Computed values

4H-silicon carbide, pair made of a nitrogen-on-carbon substitution and a beryllium-on-silicon substitution (NC–BeSi), 4H polytype, charge 0, spin 1/2, on the hexagonal site of C and the hexagonal site of Si, about Cs symmetry, nucleus: C with 4 Si at 1.89 to 1.91 Å, 2.98 Å from the atom with the most spin, mean of 2 alike; r2SCAN on HSE06 geometries; spin density integrated over the atom's Voronoi cell 0.058 electrons
HfB2 (hafnium diboride) [P6/mmm, No. 191], manganese hopping between interstitial positions; PBEsol on r2SCAN geometries (remark: not checked against measurements); in-plane migration barrier, (001) plane 1.33 eV; E_m (3D) 1.88 eV; energy of the true interstitial relative to the lowest-energy configuration, in which it occupies a host site 0.91 eV; activation energy for migration as a true interstitial, with no stop on a host atom's site 0.42 eV
isolated slab of 7 cation layers cleaved from bulk α-Al2O3 (corundum, R-3c) along the (0001) plane, indexed on a 4.8 × 4.8 × 13.0 Å cell, 2×2 cell, bare, 2 Mg for Al and 1 O vacancy per 78 Å² cell, dopants in the outermost cation layer; r2SCAN on r2SCAN+rVV10 geometries (remark: the same calculation in r2SCAN+rVV10 missed its lab check); dopant segregation energy referenced to the mid-film site, negative when segregation is favored -0.498 eV per Mg
monoclinic Hf0.25Zr0.75O2, space group P21/c, doped with yttrium (6.25% of cation sites) and containing 1.56% compensating oxygen vacancies, σ = 0, single SQS configuration, Zr23Hf7Y2O63; HSE06 (remark: not checked against measurements); minimum pseudocubic lattice parameter 5.176 Å; intermediate axis length of the pseudocubic unit cell 5.200 Å; pseudocubic long-axis length 5.337 Å
C [Fd-3m], As on C's site next to O on C's site, charge +1, Cs symmetry, atom: the defect's O, with 2 C and 1 As as neighbours; RPBE at r2SCAN's lattice; Einstein wavenumber ν̃_E in the stiffest direction with the remaining atoms held fixed 850 1/cm
Al(CH3)2ClI* dissociating to Al(CH3)2I* + Cl* on Al/Cu-terminated η2-CuAl(001) (b < c < a); harmonic transition-state theory on RPBE//rev-vdW-DF2; log10 of the forward rate constant in s⁻¹ at 200 °C 5.2; log10 of the forward rate constant in s⁻¹ at 300 °C 6.5; log10 of the forward rate constant in s⁻¹ at 400 °C 7.4; base-10 logarithm of the per-site reverse rate constant in s⁻¹ at 300 °C and unit coverages 5.7
gaseous ScCl3(py), name: trichloro(pyridine)scandium; binary-encounter-Bethe (BEB) theory on G0W0 levels//ωB97X-D3(BJ) (remark: not checked against measurements); electron-impact total ionization cross section (TICS) at 100 eV 25.6 Å²; electron-impact total ionization cross section (TICS) at 200 eV 20.1 Å²; electron-impact total ionization cross section (TICS) at 500 eV 11.7 Å²; electron-impact total ionization cross section (TICS) at 1000 eV 7.06 Å²
SiH3SiH2 adsorbed on the CO-precovered (3.4 nm⁻²), Co/Si-terminated CoSi(100) surface, surface cell area 1.17 nm²; optB88-vdW//rev-vdW-DF2 (remark: the same calculation in rev-vdW-DF2 missed its lab check on clean surfaces); formation energy ΔE_f with respect to gaseous SiH4 and H2 -2.24 eV; change in adsorption energy relative to the clean surface (positive = weaker binding) -0.13 eV
zircon-type ZrSiO4, hydrogen in an interstitial position (H_{i}), spin-polarized, total moment 0 μB at charge state +1 and 1 μB at charge state 0; r2SCAN (remark: one charge is never the lowest (negative U); from an extrapolated curve; such barriers missed their lab check, and real ones can be far lower); classical e⁻ capture barrier (CCD curve crossing, q_initial = +1) 0.05 eV; Marcus electron-capture barrier, q = +1 0.06 eV
hydroxylated m-ZrO2(-111) with 2.3 terminal OH, 2.3 bridging OH and 2.3 H2O per nm², C atom (in C2H5Zn; bonded to 3 H and C) of the adsorbed product of the step O-H* + ZnEt2 → O-ZnEt* + C2H6, adsorbed at an areal density of 0.75/nm²; r2SCAN ΔSCF on r2SCAN+rVV10 geometries (remark: its lab check passed, but had no case like this; the product may have lower forms); BE(C 1s) relative to E_vac of the surface prior to adsorption (single-line experimental calibration) 289.42 eV
HfO2/SiO2 on Si(001), Si atom (bonded to 1 H at 1.49 Å, 2 O at 1.63 Å and 1 Si at 2.44 Å; bonded to the added H; 0.5 Å into the amorphous SiO2 from the Si/SiO2 interface at the channel's upper face) at interstitial H (charge 0; spin moment 1 μB; 1.4 Å into the amorphous SiO2 from the Si/SiO2 interface at the channel's upper face) in a stack; PBEsol ΔSCF on HSE06 geometries (remark: atoms' shifts narrowly missed their lab check; one small model of the interface; the mean of any spin-split line; the frozen core made Si's shifts 12% too large in test molecules; includes this model's interface dipole); ΔE_B(Si 2p) referenced to the mean E_B inside the Si without the defect 1.88 eV
Ni2Si (dinickel silicide) [Pnma, No. 62], niobium diffusion by exchange with a vacancy, Ni-site species + V_Ni pair, cell setting with b < a < c; optB86b-vdW on r2SCAN geometries (remark: not checked against measurements); E_b(solute–vacancy), with E_b > 0 for attraction 0.23 eV